Crystal & Space group & System & Theory & Remark & Result \\
\hline
Pb31BiTe32 & Pm-3m & - & r2SCAN+rVV10 & - & density 8.14 g cm⁻³; energy relative to the most stable decomposition products 11 meV/atom; E$_{coh}$ 3.26 eV/atom; N(E$_F$) 0.15 per eV per atom \\
Sc$_8$Se$_3$S$_4$ & #12 & (010) facet & r²SCAN & - & specific surface energy 0.62 J/m2 \\
KNa2BiO4 & P2/c & - & r2SCAN+rVV10 & - & density 5.31 g cm⁻³; energy relative to the most stable decomposition products -7 meV/atom; E$_{coh}$ 3.69 eV/atom \\
CoNiSi$_4$ & #123 & (112) facet, spin polarization neglected & r²SCAN & - & specific surface energy 1.75 J/m2 \\
RuW$_2$O$_6$ & #136 & - & r²SCAN & - & shear modulus 123 GPa; Young's modulus E 323 GPa \\
V$_3$(PO$_4$)$_2$ (vanadium(II) phosphate) & #14 & - & r2SCAN+U & - & calculated minimum direct band gap 2.87 eV \\
MgBeC & P4/nmm & (001) surface & r²SCAN & - & VBM depth below vacuum 2.23 eV \\
PbHfS3 & Pnma & - & HSE06 & - & calculated minimum direct band gap 2.17 eV; bandgap calculated with spin–orbit coupling (SOC) 2.01 eV \\
Bi$_2$Mg$_{14}$Th$_2$O$_{21}$ & #12 & - & r2SCAN+U & - & magnetization M 0.00 Bohr magnetons per atom \\
Ti$_2$P$_3$ & #166 & (10$\bar{1}$4) facet & r²SCAN & - & workfunction 4.53 eV \\
VBO$_4$ & #82 & - & r2SCAN+rVV10 & - & bulk modulus B 22 GPa \\
KLiGeAs$_2$ & #119 & - & HSE06 & - & calculated minimum direct band gap 0.37 eV; bandgap calculated with spin–orbit coupling (SOC) 0.25 eV \\
Li2PbTeO6 & R3 & - & HSE06 & - & calculated minimum direct band gap 2.72 eV; bandgap calculated with spin–orbit coupling (SOC) 2.55 eV \\
NaCaLa$_4$Pt$_6$As$_6$ & #148 & - & r²SCAN & - & bulk modulus B 99 GPa \\
GaAl3O6 & P-1 & - & HSE06 & - & magnetization M 0.00 Bohr magnetons per atom \\
Sr$_4$SnTeSe & #24 & (011) facet & r2SCAN+rVV10 & perhaps lowered by a distortion & specific surface energy 0.69 J/m2 \\
TiTcSi & #189 & - & LDA & - & bulk modulus B 231 GPa \\
RaLa$_2$O$_4$ & #62 & (001) facet & r²SCAN & - & specific surface energy 0.65 J/m2 \\
PaOI3 & Cmcm & Zr on Pa's site & r2SCAN+rVV10, against HSE06's band edges & - & min(E$_T$ − E$_V$, E$_C$ − E$_T$) for the deepest defect level 0.61 eV; dopant acceptor ionisation energy from the valence-band edge 0.61 eV \\
LiMg$_6$V$_6$O$_{13}$ & #148 & - & r²SCAN & - & maximum atomic magnetic moment μ$_{max}$ 2.05 μ_B; μ$_{0M}$ 0.00 T; energy change from FM to the most stable non-FM ordering -229.9 meV per magnetic atom \\
delafossite LaCuO$_2$ & - & - & r²SCAN & - & shear modulus 27 GPa; Young's modulus E 75 GPa \\
Ba3AlO3NHF & Pnma & - & HSE06 & - & calculated minimum direct band gap 4.78 eV \\
KCa$_{14}$B$_5$N$_{15}$ & #83 & - & r²SCAN & - & volume per atom 14.8 Å3/atom \\
KNaLi$_4$Sb$_2$ & #166 & (0001) facet & r2SCAN+rVV10 & may be polar & specific surface energy 0.55 J/m2 \\